DFT results

Zr2Co in I4/mcm, point defect Ti_Zr, 1 in 16
functional: GGA-PBEsol
substitution energy: 0.14 eV

B1 lead selenide, point defect Zn_Pb, 1 in 16
functional: MACE-MPA-0 (machine-learned potential)
substitution energy: 0.47 eV

ordered In0.625Al0.375As0.25Sb0.75 in Pm, point defect Se_As (next to 3 Al and 1 In), 1 in 4
functional: r2SCAN+rVV10
remark: doubtful
substitution energy: 0.19 eV

ordered PtS0.5Se0.75Te0.75, point defect Sb_Te (site 1 of 3) in a sheet, 1 in 6
functional: SCAN+rVV10
remark: doubtful: it includes the strain energy of another functional's geometry
substitution energy: 0.09 eV

Pd5SnSi in P4/mmm, Zn substituting for Si, 1 in 4
functional: r²SCAN
substitution energy: 1.55 eV

A15 Ta3Au, point defect Ti_Au, 1 in 8
functional: r2SCAN+SOC
remark: doubtful: it includes the strain energy of another functional's geometry
substitution energy: -0.54 eV

ordered WS0.5Se1.5 in P3m1, point defect Cr_W (site 4 of 4), 1 in 12
functional: optPBE-vdW
remark: doubtful: it includes the strain energy of another functional's geometry
substitution energy: 0.29 eV

Ca2Ru2O7 in I4_1/amd, point defect F_O (next to 2 Ru), 1 in 28
functional: MS1
remark: doubtful: it includes the strain energy of another functional's geometry
substitution energy: -1.66 eV

ScHfZr2 in P4/mmm, Y substituting for Hf, 1 in 8
functional: mBEEF
remark: doubtful: it includes the strain energy of another functional's geometry
substitution energy: 0.17 eV

red lead in P4_2/mbc, point defect Pd_Pb (6-fold site), 1 in 12
functional: HSE
remark: doubtful: two programs disagree under PBEsol
substitution energy: 1.57 eV

Ba2Nb5O9 in P4/mmm, Ra substituting for Ba, 1 in 4
functional: r²SCAN
substitution energy: 0.46 eV

MoPt6Pd in P4/mmm, point defect Ga_Pt (next to 4 Pd and 8 Pt), 1 in 24
functional: PET-MAD-S 1.6 (machine-learned potential)
substitution energy: -1.24 eV